## Sc5AlN6 (Cmmm)
vdW-DF3-opt2 results
remark: doubtful: it includes the strain energy of another functional's geometry
ΔEf: -2.0 eV per atom

## Ba2Mg2SiGe (Pmc21)
DFT (PBEsol) results
ΔEf: -0.5 eV per atom

## ordered Ba0.5Ca0.5Au (Fm-3m)
PET-MAD-S 1.6 (machine-learned potential) results
ΔEf: -0.7 eV per atom

## PdTeO3 (P21/m), sheet, 1 layer
r2SCAN+rVV10 results
ΔEf: -0.7 eV per atom

## ZrTi4Co (P4/mmm)
DFT (PBEsol) results
ΔEf: -0.1 eV per atom

## Zr3RuLiZn (I4/mmm)
mBEEF results
ΔEf: -0.3 eV per atom

## Mo3SiGe5 (C2)
r2SCAN meta-GGA results
ΔEf: -0.1 eV per atom

## ordered AlP0.625As0.375 (Pm)
SCAN results
remark: doubtful: it includes the strain energy of another functional's geometry
ΔEf: -0.7 eV per atom

## MoSeTe (Pnnm), 2D slab, layer count 1
r2SCAN+D3(BJ) results
ΔEf: -0.4 eV per atom

## Ti3W (Cmcm)
r2SCAN meta-GGA results
ΔEf: 0.1 eV per atom

## Zn2Hg3SeTe4 (C2)
MS1 results
remark: doubtful: it includes the strain energy of another functional's geometry
ΔEf: -0.3 eV per atom

## Zr6CN2 (P-31m)
DFT-LDA results
remark: doubtful: it includes the strain energy of another functional's geometry
ΔEf: -1.2 eV per atom

## NbRuPt2 (P4/mmm)
HSE06 hybrid DFT results
ΔEf: -0.7 eV per atom

## Zr2Nb2C3 (C2/m)
RPA@r2SCAN results
ΔEf: -0.8 eV per atom

## NaAlSe2 (I4/mcm)
r2SCAN meta-GGA results
ΔEf: -1.2 eV per atom

## PbCd4Te5 (Imm2)
r2SCAN meta-GGA results
ΔEf: -0.5 eV per atom

## HfNbPt2Ge2 (Pmn21)
r2SCAN meta-GGA results
ΔEf: -0.8 eV per atom

## ordered InTe0.5Se0.5 (P-3m1), 2D slab, layer count 1
r2SCAN+rVV10 results
remark: doubtful: it includes the strain energy of another functional's geometry
ΔEf: -0.5 eV per atom

## In4Ga4N7As (Pm)
HSE06 hybrid DFT results
ΔEf: 0.0 eV per atom

## Hf4NbVGe4 (P4/m)
LAK results
remark: doubtful: it includes the strain energy of another functional's geometry
ΔEf: -0.6 eV per atom

## Ni2Sn2Sb (P21/m)
r2SCAN-L results
remark: doubtful: it includes the strain energy of another functional's geometry
ΔEf: -0.1 eV per atom

## BeAg2I4 (I-42m)
SevenNet-0 (machine-learned potential) results
ΔEf: -0.5 eV per atom

## CuTeSe (P213)
r2SCAN meta-GGA results
ΔEf: -0.1 eV per atom

## Ba2Hf3O8 (C2/m)
SevenNet-0 (machine-learned potential) results
ΔEf: -3.4 eV per atom

## SrTa4O11 (P6322)
r2SCAN+D3(BJ) results
remark: doubtful: it includes the strain energy of another functional's geometry
ΔEf: -3.2 eV per atom

## Pt8Ge (I4/mmm)
DFT (PBEsol) results
ΔEf: -0.1 eV per atom

## Mo3VSe7Te (Cm)
HSE06+D3(BJ) results
remark: doubtful: it includes the strain energy of another functional's geometry
ΔEf: -0.7 eV per atom

## MgTiTa (P4/nmm)
PET-MAD-S 1.6 (machine-learned potential) results
remark: doubtful: it relaxed to a cell whose proportions differ from the given one's by over 8%
ΔEf: 0.1 eV per atom

## NaScAs2O7 (C2)
BEEF-vdW results
remark: doubtful: it includes the strain energy of another functional's geometry
ΔEf: -2.0 eV per atom

## Na4Li4HfSnO8 (P-1)
mBEEF results
remark: doubtful: it includes the strain energy of another functional's geometry
ΔEf: -2.3 eV per atom

## La2SnSe5 (Pbam)
r2SCAN-L results
remark: doubtful: it includes the strain energy of another functional's geometry
ΔEf: -1.6 eV per atom

## MgCd3Zn2Te5Se (Cm)
DFT (PBEsol) results
ΔEf: -0.5 eV per atom